Calculated properties

Within PBEsol on HSE06 geometries, vanadium on a lattice site in diamond cubic Si (charge -1, spin 1, about Td symmetry, nucleus: Si with 4 Si at 2.35 to 2.36 Å, 5.95 Å from the atom with the most spin, mean of 12 alike) is found to have a net spin on the atom (in its Voronoi cell) of 0.000 electrons.